Simulation summary

Q: What does SevenNet-0 (machine-learned potential) give for the (110) surface of Ag2 Ba1 Sb2 [#129] (9.5 Å slab)?
A: The E_surf is 0.34 J/m².

Task: estimate the r2SCAN meta-GGA result for the (0001) surface of Rh3 Ta1 [#166] (4.4 Å slab).
Answer: E_surf 2.43 J/m²

Q: What does r2SCAN meta-GGA give for the (010) surface of Cd4 S5 Zn1 [#44] (10.2 Å slab)?
A: The E_surf is 0.48 J/m².

Task: estimate the HISS result for the (110) surface of Mg3Zn2In [P4/mmm] (9.2 Å film) (remark: doubtful: it includes the strain energy of another functional's geometry).
Answer: E_surf 0.73 J/m²

Task: estimate the PET-OMat-S (machine-learned potential) result for the (11-20) surface of Ag3 Cu1 [#166] (12.7 Å slab).
Answer: E_surf 0.89 J/m²

Q: What does r2SCAN meta-GGA give for the (110) surface of O3 Ti1 Zn1 [#2] (11.7 Å slab)?
A: The E_surf is 1.09 J/m².

Q: What does r2SCAN meta-GGA give for the (101) surface of Co3 Fe5 Pd2 [#123] (8.1 Å slab)?
A: The E_surf is 2.39 J/m².

Q: What does DFT (PBEsol) give for the (11-20) surface of Au2 Sb1 Sn1 [#166] (8.1 Å slab)?
A: The E_surf is 0.71 J/m².

Task: estimate the HSE06 hybrid DFT result for the (001) surface of Ge1 O6 Ti2 [#136] (13.2 Å slab).
Answer: E_surf 1.99 J/m²

Q: What does r2SCAN meta-GGA give for the (110) surface of HfFeB4 [Cmmm] (11.1 Å film)?
A: The E_surf is 3.35 J/m².

Task: estimate the r2SCAN+D4+SOC result for the (100) surface of Ag3 Te1 [#139] (10.7 Å slab) (remark: doubtful: it includes the strain energy of another functional's geometry).
Answer: E_surf 0.67 J/m²

Task: estimate the SevenNet-l3i5 (machine-learned potential) result for the (010) surface of Sc2 Te3 [#15] (12.2 Å slab).
Answer: E_surf 0.26 J/m²

Q: What does vdW-DF-C09 give for the (11-20) surface of Ga2 La1 Mg1 Ni2 [#164] (4.2 Å slab) (remark: doubtful: it includes the strain energy of another functional's geometry)?
A: The E_surf is 1.48 J/m².

Task: estimate the PET-OMat-S (machine-learned potential) result for the (100) surface of Ag2 Ga1 In1 Te4 [#121] (15.7 Å slab).
Answer: E_surf 0.38 J/m²

Q: What does r2SCAN+D4 give for the (100) surface of Be1 Na1 P1 [#129] (9.4 Å slab)?
A: The E_surf is 0.69 J/m².

Task: estimate the DFT (PBEsol) result for the (110) surface of Al3 Ga7 [#12] (15.3 Å slab).
Answer: E_surf 0.75 J/m²